Calculated properties

Ni7PdGe4 [#164] by SevenNet-0 (machine-learned potential) => ΔEf -0.32 eV per atom
PdGe2 [#12] by DFT-r2SCAN => ΔEf -0.12 eV per atom